Crystal; Case; Theory; Remark; Result
a shorted capacitor of wurtzite AlN (0001) between Pt(111) electrodes; 8 cation planes thick, fcc Pt strained to fit the film, single domain, with 1/3 F added for each outermost cation at its top interface, polarized toward the top interface; TASK on r2SCAN+rVV10 geometries; "the same calculation in HSE06 missed its lab check; an electrode reconstructed"; "conduction-band offset from the electrode Fermi level (P away from the interface) 4.35 eV; conduction-band offset from the electrode Fermi level (P toward the interface) 3.71 eV; hole Schottky barrier height with polarization pointing away from the interface 1.64 eV; p-type Schottky barrier with polarisation pointing towards the interface 2.28 eV"
tetragonal-phase (P4mm) KNbO3(001) with SrO-terminated SrNbO3(001) top and bottom contacts shorted together; 17 cation planes thick, ending in NbO2, cubic perovskite SrNbO3 strained to fit the film, started as one domain, polarity named as it started; PBEsol on r2SCAN+rVV10 geometries; "the same calculation in HSE06 missed its lab check; the film split into two opposed domains, so its polarization and field are only means; sensitive to the k-mesh; carriers spilled into the film in r2SCAN+rVV10, so barriers and fields reflect a pinned band edge, not the interface; rough, as the potential in the film isn't linear"; "conduction-band offset from the electrode Fermi level (P away from the interface) -0.51 eV; conduction-band offset from the electrode Fermi level (P toward the interface) -0.42 eV; hole Schottky barrier height with polarization pointing away from the interface 2.04 eV; p-type Schottky barrier with polarisation pointing towards the interface 1.94 eV"
short-circuited Au(001)/PbZr0.5Ti0.5O3(001)/Au(001) capacitor with a tetragonal P4mm film; 17 cation planes thick, ending in PbO, ordered alloy, fcc Au strained to fit the film, abrupt single-domain model; PBEsol with a finer k-mesh on r2SCAN+rVV10 geometries; the same calculation in HSE06 missed its lab check; "conduction-band offset from the electrode Fermi level (P away from the interface) 1.84 eV; conduction-band offset from the electrode Fermi level (P toward the interface) 0.77 eV; hole Schottky barrier height with polarization pointing away from the interface 0.57 eV; p-type Schottky barrier with polarisation pointing towards the interface 1.65 eV"
FE ZrO2(001) (Pca2_1) between Ni-terminated NiSi2(001) plates with no voltage across them; 8 cation layers thick, fluorite-type NiSi2 strained to match the film, abrupt interfaces, single domain, polarization relative to cubic fluorite; RPBE on r2SCAN+rVV10 geometries; "the same calculation in HSE06 missed its lab check; the electrode is strained by up to 5.8%"; "conduction-band offset from the electrode Fermi level (P toward the interface) 2.52 eV; p-type Schottky barrier with polarisation pointing towards the interface 1.39 eV"
a shorted capacitor of polar (Pca21) Hf0.5Zr0.5O2 (001) between RuAl(110) electrodes; 8 cation planes thick, ordered alloy, CsCl-type RuAl strained to fit the film, abrupt single-domain model, polarization counted from cubic fluorite, with 1/2 O removed and 1/2 N added for each outermost cation at its top interface, polarized away from the top interface; r2SCAN+rVV10; the same calculation in HSE06 missed its lab check; "conduction-band offset from the electrode Fermi level (P away from the interface) 1.64 eV; conduction-band offset from the electrode Fermi level (P toward the interface) 1.65 eV; hole Schottky barrier height with polarization pointing away from the interface 2.97 eV; p-type Schottky barrier with polarisation pointing towards the interface 2.96 eV"
W(110)/w-ZnO(0001)/W(110) capacitor in short circuit; 8 cation monolayers thick, bcc tungsten strained to fit the film, single domain; r2SCAN+rVV10; "the same calculation in HSE06 missed its lab check; an interface reacted; sensitive to the k-mesh; a band edge is near the Fermi level in r2SCAN+rVV10, so carriers may spill into the film"; "conduction-band offset from the electrode Fermi level (P away from the interface) -0.82 eV; conduction-band offset from the electrode Fermi level (P toward the interface) -0.63 eV; hole Schottky barrier height with polarization pointing away from the interface 2.00 eV; p-type Schottky barrier with polarisation pointing towards the interface 1.82 eV"
Ta(110)/w-Ga0.67Sc0.33N(0001)/Ta(110) capacitor in short circuit; thickness 8 cation planes, ordered alloy, minority cation in zigzag chains, electrode bcc Ta strained to match the film, single polar domain; HSE06 band edges on the r2SCAN+rVV10 line-up; "this method missed its lab check; the electrode is strained by up to 6.4%; an interface reacted; rough, as the potential in the film isn't linear"; "conduction-band offset from the electrode Fermi level (P away from the interface) 1.58 eV; conduction-band offset from the electrode Fermi level (P toward the interface) 1.47 eV; hole Schottky barrier height with polarization pointing away from the interface 2.68 eV; p-type Schottky barrier with polarisation pointing towards the interface 2.79 eV"
wurtzite Al0.67Sc0.33N(0001) capacitor with Ru(0001) electrodes under short-circuit boundary conditions; 8 cation planes thick, ordered alloy with zigzag chains of the rarer cation, hcp Ru strained to fit the film, abrupt single-domain model, with 2/3 N added for each outermost cation at its top interface, polarized toward the top interface; RPBE on r2SCAN+rVV10 geometries; the same calculation in HSE06 missed its lab check; "conduction-band offset from the electrode Fermi level (P away from the interface) 1.24 eV; conduction-band offset from the electrode Fermi level (P toward the interface) 1.89 eV; hole Schottky barrier height with polarization pointing away from the interface 1.75 eV; p-type Schottky barrier with polarisation pointing towards the interface 1.10 eV"
a shorted capacitor of polar (Pca21) Hf0.5Zr0.5O2 (001) between Ti-ended TiN(111) electrodes; 8 cation planes thick, ordered alloy, rock-salt TiN strained to fit the film, abrupt single-domain model, polarization counted from cubic fluorite, with 1/2 O removed for each outermost cation at its top interface, polarized toward the top interface; r2SCAN+rVV10; "the same calculation in HSE06 missed its lab check; the film became distorted at an interface"; "conduction-band offset from the electrode Fermi level (P away from the interface) 0.98 eV; conduction-band offset from the electrode Fermi level (P toward the interface) 0.45 eV"
short-circuited W(110)/Pca2_1-HfO2(001)/W(110) heterostructure; 8 cation planes thick, bcc W strained to fit the film, abrupt single-domain model, polarization counted from cubic fluorite, with 1/2 O removed and 1/2 N added for each outermost cation at its top interface, polarized away from the top interface; RPBE on r2SCAN+rVV10 geometries; the same calculation in HSE06 missed its lab check; "conduction-band offset from the electrode Fermi level (P away from the interface) 1.65 eV; conduction-band offset from the electrode Fermi level (P toward the interface) 2.18 eV; hole Schottky barrier height with polarization pointing away from the interface 2.94 eV; p-type Schottky barrier with polarisation pointing towards the interface 2.41 eV"
short-circuited Ag(001)/PbZr0.5Ti0.5O3(001)/Ag(001) capacitor with a tetragonal P4mm film; 16 cation planes thick, ending in (Zr,Ti)O2 below and PbO above, ordered alloy, fcc Ag strained to fit the film, single domain, polarized away from the top interface; PBEsol with a finer k-mesh on r2SCAN+rVV10 geometries; "the same calculation in HSE06 missed its lab check; an interface reacted; a band edge may be pinned at the Fermi level"; "conduction-band offset from the electrode Fermi level (P away from the interface) 1.31 eV; conduction-band offset from the electrode Fermi level (P toward the interface) 0.12 eV; hole Schottky barrier height with polarization pointing away from the interface 1.09 eV; p-type Schottky barrier with polarisation pointing towards the interface 2.29 eV"
a shorted capacitor of wurtzite Al0.67Sc0.33N (0001) between Ni(111) electrodes; 8 cation planes thick, ordered alloy with zigzag chains of the rarer cation, fcc Ni strained to fit the film, abrupt single-domain model; PBEsol with a finer k-mesh on r2SCAN+rVV10 geometries; the same calculation in HSE06 missed its lab check; "conduction-band offset from the electrode Fermi level (P away from the interface) 1.28 eV; conduction-band offset from the electrode Fermi level (P toward the interface) 1.39 eV; hole Schottky barrier height with polarization pointing away from the interface 1.53 eV; p-type Schottky barrier with polarisation pointing towards the interface 1.41 eV"
a shorted capacitor of wurtzite ZnO (0001) between Ti(0001) electrodes; 8 cation planes thick, hcp Ti strained to fit the film, single domain; PBEsol with a finer k-mesh on r2SCAN+rVV10 geometries; "the same calculation in HSE06 missed its lab check; an electrode reconstructed; an interface reacted; carriers spilled into the film in r2SCAN+rVV10, so barriers and fields reflect a pinned band edge, not the interface"; "conduction-band offset from the electrode Fermi level (P away from the interface) -0.85 eV; conduction-band offset from the electrode Fermi level (P toward the interface) -0.43 eV; hole Schottky barrier height with polarization pointing away from the interface 1.56 eV; p-type Schottky barrier with polarisation pointing towards the interface 1.13 eV"
a shorted capacitor of polar (Pca21) Hf0.5Zr0.5O2 (001) between Ta-ended TaN(111) electrodes; 8 cation planes thick, ordered alloy, rock-salt TaN strained to fit the film, abrupt single-domain model, polarization counted from cubic fluorite, with 1/2 O removed for each outermost cation at its top interface, polarized toward the top interface; HSE06 band edges on the r2SCAN+rVV10 line-up; "this method missed its lab check; an electrode reconstructed"; "conduction-band offset from the electrode Fermi level (P away from the interface) 1.39 eV; conduction-band offset from the electrode Fermi level (P toward the interface) 0.99 eV; hole Schottky barrier height with polarization pointing away from the interface 4.37 eV; p-type Schottky barrier with polarisation pointing towards the interface 4.77 eV"
short-circuited Rh(001)/BaTiO3(001)/Rh(001) capacitor with a tetragonal P4mm film; 17 cation planes, terminated by BaO, fcc Rh electrodes lattice-matched to the film by strain, abrupt single-domain supercell; PBEsol in Quantum ESPRESSO on r2SCAN+rVV10 geometries; "the same calculation in HSE06 missed its lab check; a band edge may be pinned at the Fermi level"; "conduction-band offset from the electrode Fermi level (P away from the interface) 0.23 eV; conduction-band offset from the electrode Fermi level (P toward the interface) 0.61 eV; hole Schottky barrier height with polarization pointing away from the interface 1.60 eV; p-type Schottky barrier with polarisation pointing towards the interface 1.22 eV"
capacitor at V = 0 (film: wurtzite ZnO (0001), both electrodes: TaC (111) with C termination); single-domain slab with 8 cation planes, TaC in the NaCl structure strained to fit it, atomically abrupt interfaces; HSE06 band edges on the r2SCAN+rVV10 line-up; "this method missed its lab check; carriers spilled into the film in r2SCAN+rVV10, so barriers and fields reflect a pinned band edge, not the interface"; "conduction-band offset from the electrode Fermi level (P away from the interface) -0.81 eV; conduction-band offset from the electrode Fermi level (P toward the interface) 1.07 eV; hole Schottky barrier height with polarization pointing away from the interface 3.35 eV; p-type Schottky barrier with polarisation pointing towards the interface 1.48 eV"
short-circuited capacitor of tetragonal P4mm PbTiO3 (001) between a SrO-terminated SrRuO3(001) bottom electrode and a SrO-terminated SrVO3(001) top electrode; 17 cation planes thick, ending in TiO2, cubic perovskite SrRuO3 and cubic perovskite SrVO3 strained to fit the film, abrupt single-domain model, polarized away from the top interface; PBEsol on r2SCAN+rVV10 geometries; "the same calculation in HSE06 missed its lab check; carriers spilled into the film in r2SCAN+rVV10, so barriers and fields reflect a pinned band edge, not the interface"; "conduction-band offset from the electrode Fermi level (P away from the interface) 0.77 eV; conduction-band offset from the electrode Fermi level (P toward the interface) -0.29 eV; hole Schottky barrier height with polarization pointing away from the interface 0.84 eV; p-type Schottky barrier with polarisation pointing towards the interface 1.90 eV"
short-circuited asymmetric capacitor of tetragonal PbTiO3 (001) (P4mm) on SrRuO3(001) with SrO termination, topped by Au(001); 17-cation-plane film with TiO2 terminations, cubic-perovskite SrRuO3 and fcc Au matched to the film in-plane lattice, sharp interfaces, single domain, P pointing toward the bottom interface after spontaneously switching from the opposite state; r2SCAN+rVV10; "the same calculation in HSE06 missed its lab check; the top electrode is strained by up to 5.7%; sensitive to the k-mesh; carriers spilled into the film in r2SCAN+rVV10, so barriers and fields reflect a pinned band edge, not the interface"; "conduction-band offset from the electrode Fermi level (P away from the interface) 0.94 eV; conduction-band offset from the electrode Fermi level (P toward the interface) -0.29 eV; hole Schottky barrier height with polarization pointing away from the interface 1.02 eV; p-type Schottky barrier with polarisation pointing towards the interface 2.26 eV"
short-circuited Mo(110)/Pca2_1-ZrO2(001)/Mo(110) heterostructure; 8 cation planes thick, bcc Mo strained to fit the film, abrupt single-domain model, polarization counted from cubic fluorite, with 1/2 O removed for each outermost cation at its top interface, polarized away from the top interface; TASK on r2SCAN+rVV10 geometries; the same calculation in HSE06 missed its lab check; "conduction-band offset from the electrode Fermi level (P away from the interface) 1.61 eV; conduction-band offset from the electrode Fermi level (P toward the interface) 1.69 eV; hole Schottky barrier height with polarization pointing away from the interface 3.51 eV; p-type Schottky barrier with polarisation pointing towards the interface 3.43 eV"
TiC/Hf0.5Zr0.5O2/TiC capacitor (polar Pca2_1 (001) film, (110) electrodes, short-circuited); 8 cation planes thick, ordered alloy, rock-salt TiC strained to fit the film, single domain, polarization counted from cubic fluorite; RPBE on r2SCAN+rVV10 geometries; "the same calculation in HSE06 missed its lab check; an electrode reconstructed; an interface reacted"; "conduction-band offset from the electrode Fermi level (P away from the interface) 1.65 eV; conduction-band offset from the electrode Fermi level (P toward the interface) 1.13 eV; hole Schottky barrier height with polarization pointing away from the interface 2.51 eV; p-type Schottky barrier with polarisation pointing towards the interface 3.03 eV"
short-circuited V(001)/PbZr0.5Ti0.5O3(001)/V(001) capacitor with a tetragonal P4mm film; 16 cation planes thick, ending in (Zr,Ti)O2 below and PbO above, ordered alloy, bcc V strained to fit the film, single domain, polarized toward the top interface; HSE06 band edges on the r2SCAN+rVV10 line-up; "this method missed its lab check; the electrode is strained by up to 5.3%; a band edge is near the Fermi level in r2SCAN+rVV10, so carriers may spill into the film"; "conduction-band offset from the electrode Fermi level (P away from the interface) 0.44 eV; conduction-band offset from the electrode Fermi level (P toward the interface) 0.92 eV; hole Schottky barrier height with polarization pointing away from the interface 3.09 eV; p-type Schottky barrier with polarisation pointing towards the interface 2.61 eV"